compound, case, method, remark, "ε(+2/+1) − E_VBM, In0.5Ga0.5As [eV]", "ε(+2/0) − E_VBM, In0.5Ga0.5As [eV]"
oxygen vacancy (V_O) close to the interface of arsenic-terminated In0.5Ga0.5As(001) with Al2O3, "d = 5.2 Å from interface 1 (upper As-terminated In0.5Ga0.5As(001)/a-Al2O3 interface) into amorphous Al2O3, coordinated by 3 Al", DFT (r2SCAN), one site in one model; one charge is only metastable; the glass itself may hold the carrier; not converged with the cell's size; a lower structure may be missing; the same calculation in HSE06 missed its lab check, 0.75, 0.69